{"compound": "a-InGaZnO4 at a low density of 5.53 g/cm³", "system": "In atom (neighbours O at 2.03, 2.14, 2.14 and 2.27 Å; H at 1.87 Å; nearest metal Zn at 3.19 Å; 1.87 Å from the defect) at an O vacancy holding one H (charge 0; as H on metal; the missing O was bonded to 2 In and 1 Zn; nearest metals Zn at 1.9 Å, In at 2.2 Å, In at 2.2 Å, In at 3.2 Å and Zn at 3.2 Å)", "method": "HSE06 on r²SCAN geometries", "remark": "a learned potential made the glass; it may ionize in a larger cell; this form is never the stable one in HSE06", "local s spin magnetization inside the PAW sphere [electrons]": 0.006, "p-orbital spin population in the atom's PAW sphere [electrons]": 0.009, "d-projected spin population within the atomic PAW sphere [electrons]": 0.002}
{"compound": "amorphous 1:2:1 indium-gallium-zinc oxide", "system": "O atom (neighbours Zn at 1.93 Å (which has 5 O), Zn at 1.99 Å (4 O), Zn at 2.02 Å (4 O), In at 2.22 Å (4 O); 2.91 Å from the defect) at an O vacancy holding one H (charge 0; as H on metal; the missing O was bonded to 1 In, 2 Ga and 1 Zn; nearest metals Ga at 1.7 Å, In at 1.8 Å, Ga at 2.1 Å, Zn at 2.6 Å and Zn at 3.6 Å)", "method": "HSE06 on r²SCAN geometries", "remark": "a learned potential made the glass; this form is never the stable one in HSE06", "local s spin magnetization inside the PAW sphere [electrons]": 0.005, "p-orbital spin population in the atom's PAW sphere [electrons]": 0.047}
{"compound": "Ga-Zn-O in the amorphous phase (Ga:Zn at. ratio 1:2)", "system": "O atom (neighbours Ga at 1.83 Å (which has 3 O), Zn at 1.92 Å (4 O), Zn at 1.97 Å (4 O); 3.63 Å from the defect) at an O vacancy holding one H (charge 0; as H on metal; the missing O was bonded to 1 Ga and 3 Zn; nearest metals Ga at 2.0 Å, Zn at 2.0 Å, Zn at 2.3 Å, Zn at 2.6 Å and Ga at 3.5 Å)", "method": "LAK on r²SCAN geometries", "remark": "a learned potential made the glass; this form is never the stable one in HSE06", "local s spin magnetization inside the PAW sphere [electrons]": 0.008, "p-orbital spin population in the atom's PAW sphere [electrons]": 0.068}
{"compound": "amorphous Ga-Zn oxide (Ga:Zn = 1:1)", "system": "Ga atom (neighbours O at 1.84, 1.86 and 1.91 Å; H at 1.61 Å; nearest metal Ga at 2.86 Å; 1.55 Å from the defect) at an O vacancy holding one H (charge 0; as H on metal; the missing O was bonded to 2 Ga and 1 Zn; nearest metals Ga at 1.6 Å, Ga at 2.0 Å, Zn at 2.2 Å, Ga at 3.3 Å and Ga at 3.5 Å)", "method": "HSE06 on r²SCAN geometries", "remark": "a learned potential made the glass; it may ionize in a larger cell; this form is never the stable one in HSE06", "local s spin magnetization inside the PAW sphere [electrons]": -0.005, "p-orbital spin population in the atom's PAW sphere [electrons]": 0.001, "d-projected spin population within the atomic PAW sphere [electrons]": 0.014}
{"compound": "amorphous In-Ga-Zn oxide (In:Ga:Zn = 1:4:1)", "system": "Ga atom (neighbours O at 1.93, 1.96, 1.98 and 2.04 Å; nearest metal Ga at 2.81 Å; 1.82 Å from the defect) with the most spin in its sphere at an O vacancy (charge +1; the missing O was bonded to 1 In, 2 Ga and 1 Zn; nearest metals Ga at 1.8 Å, In at 2.3 Å, Zn at 2.7 Å, Ga at 2.8 Å and Zn at 3.2 Å)", "method": "LAK on r²SCAN geometries", "remark": "a learned potential made the glass; this form is never the stable one in HSE06", "local s spin magnetization inside the PAW sphere [electrons]": 0.094, "p-orbital spin population in the atom's PAW sphere [electrons]": 0.088, "d-projected spin population within the atomic PAW sphere [electrons]": 0.010}
{"compound": "non-crystalline Ga2O3", "system": "O atom (neighbours Ga at 1.85 Å (which has 4 O), Ga at 1.88 Å (4 O), Ga at 2.08 Å (5 O); 2.62 Å from the defect) at an O vacancy holding one H (charge 0; as H on metal; the missing O was bonded to 3 Ga; nearest metals Ga at 1.7 Å, Ga at 1.8 Å, Ga at 2.1 Å, Ga at 3.4 Å and Ga at 3.4 Å)", "method": "HSE06 on r²SCAN geometries", "remark": "a learned potential made the glass; this form is never the stable one in HSE06", "local s spin magnetization inside the PAW sphere [electrons]": 0.003, "p-orbital spin population in the atom's PAW sphere [electrons]": 0.027}
{"compound": "amorphous 2:1:2 indium-gallium-zinc oxide", "system": "O atom (neighbours Ga at 1.87 Å (which has 4 O), Ga at 1.89 Å (4 O), Zn at 1.94 Å (4 O); 2.47 Å from the defect) at an O vacancy (charge +1; the missing O was bonded to 1 In, 1 Ga and 1 Zn; nearest metals Ga at 1.7 Å, Zn at 1.9 Å, In at 2.1 Å, Zn at 3.3 Å and In at 3.4 Å)", "method": "LAK on r²SCAN geometries", "remark": "a learned potential made the glass; this form is never the stable one in HSE06", "local s spin magnetization inside the PAW sphere [electrons]": 0.008, "p-orbital spin population in the atom's PAW sphere [electrons]": 0.049}
{"compound": "amorphous In-Ga oxide (In:Ga = 1:1)", "system": "O atom (neighbours In at 2.10 Å (which has 7 O), In at 2.10 Å (5 O), In at 2.17 Å (4 O), In at 2.28 Å (7 O); 2.95 Å from the defect) at an O vacancy (charge +1; the missing O was bonded to 3 In and 1 Ga; nearest metals Ga at 2.1 Å, In at 2.1 Å, In at 2.3 Å, In at 2.5 Å and Ga at 3.3 Å)", "method": "HSE06 on r²SCAN geometries", "remark": "a learned potential made the glass; this form is never the stable one in HSE06", "local s spin magnetization inside the PAW sphere [electrons]": 0.008, "p-orbital spin population in the atom's PAW sphere [electrons]": 0.053}
{"compound": "Ga-Zn-O in the amorphous phase (Ga:Zn at. ratio 5:1)", "system": "Ga atom (neighbours O at 1.80, 1.83 and 1.89 Å; nearest metal Ga at 2.74 Å; 1.8 Å from the defect) with the most spin in its sphere at an O vacancy holding one H (charge 0; as H on metal; the missing O was bonded to 3 Ga; nearest metals Ga at 1.6 Å, Ga at 1.8 Å, Ga at 2.0 Å, Ga at 3.5 Å and Ga at 3.5 Å)", "method": "DFT (r2SCAN)", "remark": "a learned potential made the glass; the structure isn't a minimum in HSE06; this form is never the stable one in HSE06", "local s spin magnetization inside the PAW sphere [electrons]": 0.077, "p-orbital spin population in the atom's PAW sphere [electrons]": 0.106, "d-projected spin population within the atomic PAW sphere [electrons]": 0.010}
{"compound": "amorphous In-Ga-Zn oxide (In:Ga:Zn = 1:3:6)", "system": "H atom (neighbours Ga at 1.69 Å (which has 3 O), Zn at 1.73 Å (2 O); nearest O at 2.72 and 2.74 Å) at an O vacancy holding one H (charge 0; as H on metal; the missing O was bonded to 1 Ga and 3 Zn; nearest metals Zn at 1.8 Å, Ga at 1.9 Å, Zn at 2.2 Å, Zn at 2.7 Å and Zn at 3.5 Å)", "method": "LAK on r²SCAN geometries", "remark": "a learned potential made the glass; it may ionize in a larger cell; this form is never the stable one in HSE06", "local s spin magnetization inside the PAW sphere [electrons]": 0.014}
{"compound": "amorphous 5:1:6 indium-gallium-zinc oxide", "system": "H atom (neighbours Zn at 1.65 Å (which has 3 O), In at 1.88 Å (5 O); nearest O at 2.44 and 2.66 Å) at an O vacancy holding one H (charge 0; as H on metal; the missing O was bonded to 1 In and 3 Zn; nearest metals Zn at 1.9 Å, Zn at 2.0 Å, In at 2.2 Å, Zn at 2.2 Å and Zn at 3.1 Å)", "method": "LAK on r²SCAN geometries", "remark": "a learned potential made the glass; it may ionize in a larger cell; this form is never the stable one in HSE06", "local s spin magnetization inside the PAW sphere [electrons]": 0.006}
{"compound": "amorphous 3:1:1 indium-gallium-zinc oxide", "system": "O atom (neighbours Ga at 1.94 Å (which has 5 O), Zn at 1.99 Å (4 O), Zn at 2.11 Å (5 O), In at 2.13 Å (4 O); 3.24 Å from the defect) at an O vacancy (charge +1; the missing O was bonded to 3 In; nearest metals In at 1.9 Å, In at 2.1 Å, In at 2.7 Å, Zn at 3.2 Å and In at 3.6 Å)", "method": "HSE06 on r²SCAN geometries", "remark": "a learned potential made the glass; this form is never the stable one in HSE06", "local s spin magnetization inside the PAW sphere [electrons]": 0.004, "p-orbital spin population in the atom's PAW sphere [electrons]": 0.070}
{"compound": "amorphous 1:3:2 indium-gallium-zinc oxide", "system": "Zn atom (neighbours O at 1.95, 1.97, 1.99 and 2.16 Å; H at 1.75 Å; nearest metal Ga at 2.85 Å; 1.75 Å from the defect) at interstitial H (charge 0; as H on metal; nearest metals Zn at 1.7 Å, Ga at 2.8 Å, Ga at 2.8 Å, Zn at 3.0 Å and Zn at 3.1 Å)", "method": "LAK on r²SCAN geometries", "remark": "a learned potential made the glass; the structure isn't a minimum in HSE06; this form is never the stable one in HSE06", "local s spin magnetization inside the PAW sphere [electrons]": -0.011, "p-orbital spin population in the atom's PAW sphere [electrons]": 0.014, "d-projected spin population within the atomic PAW sphere [electrons]": 0.081}
{"compound": "In-Zn-O in the amorphous phase (In:Zn at. ratio 1:2)", "system": "Zn atom (neighbours O at 1.93, 2.03, 2.05 and 2.10 Å; H at 1.76 Å; nearest metal In at 3.02 Å; 1.76 Å from the defect) at interstitial H (charge 0; as H on metal; nearest metals Zn at 1.8 Å, Zn at 1.8 Å, In at 3.0 Å, In at 3.1 Å and Zn at 3.2 Å)", "method": "DFT (r2SCAN)", "remark": "a learned potential made the glass; the structure isn't a minimum in HSE06; this form is never the stable one in HSE06", "local s spin magnetization inside the PAW sphere [electrons]": -0.008, "p-orbital spin population in the atom's PAW sphere [electrons]": 0.000, "d-projected spin population within the atomic PAW sphere [electrons]": 0.070}
{"compound": "amorphous 10:1:1 indium-gallium-zinc oxide", "system": "O atom (neighbours In at 2.17 Å (which has 4 O), In at 2.18 Å (6 O), In at 2.21 Å (6 O), In at 2.39 Å (6 O); 3.0 Å from the defect) at an O vacancy (charge +1; the missing O was bonded to 3 In; nearest metals In at 2.0 Å, In at 2.2 Å, In at 2.3 Å, In at 3.1 Å and In at 3.6 Å)", "method": "HSE06 on r²SCAN geometries", "remark": "a learned potential made the glass; it may ionize in a larger cell; this form is never the stable one in HSE06", "local s spin magnetization inside the PAW sphere [electrons]": 0.006, "p-orbital spin population in the atom's PAW sphere [electrons]": 0.038}
{"compound": "amorphous 1:1:2 indium-gallium-zinc oxide", "system": "In atom (neighbours O at 2.11, 2.12, 2.17, 2.24 and 2.31 Å; nearest metal In at 3.27 Å; 2.46 Å from the defect) at an O vacancy (charge +1; the missing O was bonded to 2 In and 2 Zn; nearest metals Zn at 1.9 Å, In at 2.0 Å, In at 2.5 Å, Zn at 3.0 Å and Ga at 3.4 Å)", "method": "LAK on r²SCAN geometries", "remark": "a learned potential made the glass; this form is never the stable one in HSE06", "local s spin magnetization inside the PAW sphere [electrons]": 0.003, "p-orbital spin population in the atom's PAW sphere [electrons]": 0.004, "d-projected spin population within the atomic PAW sphere [electrons]": 0.004}
{"compound": "In-Zn-O in the amorphous phase (In:Zn at. ratio 1:3)", "system": "Zn atom (neighbours O at 1.90, 1.97 and 1.99 Å; H at 1.70 Å; nearest metal Zn at 2.85 Å; 1.7 Å from the defect) at interstitial H (charge 0; as H on metal; nearest metals Zn at 1.6 Å, Zn at 1.7 Å, Zn at 2.8 Å, In at 2.9 Å and Zn at 3.4 Å)", "method": "HSE06 on r²SCAN geometries", "remark": "a learned potential made the glass; the structure isn't a minimum in HSE06; this form is never the stable one in HSE06", "local s spin magnetization inside the PAW sphere [electrons]": -0.005, "p-orbital spin population in the atom's PAW sphere [electrons]": 0.015, "d-projected spin population within the atomic PAW sphere [electrons]": 0.031}
{"compound": "In-Ga-O in the amorphous phase (In:Ga at. ratio 1:5)", "system": "O atom (neighbours Ga at 1.89 Å (which has 4 O), Ga at 2.02 Å (4 O), Ga at 2.10 Å (6 O), In at 2.26 Å (5 O); 2.62 Å from the defect) at an O vacancy (charge +1; the missing O was bonded to 1 In and 2 Ga; nearest metals Ga at 1.9 Å, In at 2.2 Å, Ga at 2.4 Å, Ga at 3.4 Å and Ga at 3.7 Å)", "method": "DFT (r2SCAN)", "remark": "a learned potential made the glass; this form is never the stable one in HSE06", "local s spin magnetization inside the PAW sphere [electrons]": 0.012, "p-orbital spin population in the atom's PAW sphere [electrons]": 0.075}
{"compound": "amorphous Ga-Zn oxide (Ga:Zn = 2:1)", "system": "O atom (neighbours Zn at 1.87 Å (which has 5 O), Zn at 1.89 Å (4 O), Zn at 1.93 Å (4 O); 2.31 Å from the defect) at interstitial H (charge 0; as H on metal; nearest metals Zn at 1.8 Å, Zn at 1.9 Å, Zn at 2.8 Å, Zn at 3.1 Å and Ga at 3.3 Å)", "method": "DFT (r2SCAN)", "remark": "a learned potential made the glass; this form is never the stable one in HSE06", "local s spin magnetization inside the PAW sphere [electrons]": 0.008, "p-orbital spin population in the atom's PAW sphere [electrons]": 0.183}
{"compound": "amorphous In-Ga-Zn oxide (In:Ga:Zn = 2:1:3)", "system": "In atom (neighbours O at 2.17, 2.18, 2.20, 2.20, 2.20 and 2.26 Å; nearest metal Zn at 3.16 Å; 5.67 Å from the defect) at an O vacancy holding one H (charge 0; as H on metal; the missing O was bonded to 2 In and 1 Zn; nearest metals Zn at 1.8 Å, In at 2.1 Å, In at 2.3 Å, In at 3.4 Å and Zn at 3.4 Å)", "method": "HSE06 on r²SCAN geometries", "remark": "a learned potential made the glass; it may ionize in a larger cell; this form is never the stable one in HSE06", "local s spin magnetization inside the PAW sphere [electrons]": 0.003, "p-orbital spin population in the atom's PAW sphere [electrons]": 0.002, "d-projected spin population within the atomic PAW sphere [electrons]": 0.001}
{"compound": "In-Zn-O in the amorphous phase (In:Zn at. ratio 2:1)", "system": "In atom (neighbours O at 2.07, 2.13, 2.21 and 2.22 Å; nearest metal Zn at 3.24 Å; 2.04 Å from the defect) with the most spin in its sphere at an O vacancy (charge +1; the missing O was bonded to 4 In; nearest metals In at 2.0 Å, In at 2.3 Å, In at 2.4 Å, In at 2.8 Å and Zn at 3.7 Å)", "method": "HSE06 on r²SCAN geometries", "remark": "a learned potential made the glass; the structure isn't a minimum in HSE06; it may ionize in a larger cell; this form is never the stable one in HSE06", "local s spin magnetization inside the PAW sphere [electrons]": 0.148, "p-orbital spin population in the atom's PAW sphere [electrons]": 0.093, "d-projected spin population within the atomic PAW sphere [electrons]": 0.003}
{"compound": "amorphous 1:1:4 indium-gallium-zinc oxide", "system": "H atom (neighbours Zn at 1.67 Å (which has 3 O), Zn at 1.70 Å (4 O); nearest O at 2.57 and 2.63 Å) at interstitial H (charge 0; as H on metal; nearest metals Zn at 1.7 Å, Zn at 1.7 Å, Zn at 3.3 Å, Ga at 3.4 Å and In at 3.5 Å)", "method": "DFT (r2SCAN)", "remark": "a learned potential made the glass; the structure isn't a minimum in HSE06; this form is never the stable one in HSE06", "local s spin magnetization inside the PAW sphere [electrons]": 0.111}
{"compound": "amorphous In-Ga oxide (In:Ga = 1:2)", "system": "O atom (neighbours Ga at 1.88 Å (which has 4 O), In at 2.11 Å (5 O), In at 2.14 Å (5 O); 2.93 Å from the defect) at an O vacancy (charge +1; the missing O was bonded to 4 In; nearest metals In at 2.2 Å, In at 2.3 Å, In at 2.3 Å, Ga at 3.3 Å and Ga at 3.6 Å)", "method": "LAK on r²SCAN geometries", "remark": "a learned potential made the glass; it may ionize in a larger cell; this form is never the stable one in HSE06", "local s spin magnetization inside the PAW sphere [electrons]": 0.010, "p-orbital spin population in the atom's PAW sphere [electrons]": 0.065}